| formula | space group | system | functional | remark | formation energy [eV per atom] | experiment |
|---|---|---|---|---|---|---|
| Nb2WTaO8 | Pmmm | - | PBE | doubtful: it includes the strain energy of another functional's geometry | -2.33 | - |
| TiVO<sub>4</sub> | I-4m2, tetragonal | relaxed from the Imm2 structure | LDA | - | -3.06 | - |
| Al<sub>4</sub>N<sub>3</sub>As | Pmm2, orthorhombic | - | PBEsol | doubtful: it includes the strain energy of another functional's geometry | -0.95 | - |
| TiV<sub>2</sub>NbO<sub>8</sub> | Pmmm, orthorhombic | - | SCAN | doubtful: it includes the strain energy of another functional's geometry | -2.92 | - |
| PtCoSi<sub>4</sub> | R-3m, rhombohedral | - | PBEsol | doubtful: it includes the strain energy of another functional's geometry | -0.53 | - |
| c-HfO<sub>2</sub> | - | - | PBE | - | -3.39 | HfO2 (monoclinic, P21/c): formation enthalpy -1144.7 kJ/mol, or -3.9547 eV/atom (298 K) |
| rutile VO<sub>2</sub> | P4<sub>2</sub>/mnm, tetragonal | - | PBEsol | doubtful: it includes the strain energy of another functional's geometry | -2.37 | formation enthalpy -713 kJ/mol (tetragonal) |
| Li3Ag3SbAs | P3m1 | - | MACE-MPA-0 (machine-learned potential) | - | -0.31 | - |
| Ba<sub>3</sub>SiO | Pm-3m, cubic | - | SevenNet-0 (machine-learned potential) | - | -1.21 | - |
| Tl3SbO3 | R3m | - | MACE-MPA-0 (machine-learned potential) | - | -0.94 | - |
| SrMnInF<sub>7</sub> | C2/c, monoclinic | - | PBE+U | - | -3.24 | - |
| Ba<sub>2</sub>InVO<sub>6</sub> | P4/mmm, tetragonal | - | rSCAN | doubtful: it includes the strain energy of another functional's geometry | -2.64 | - |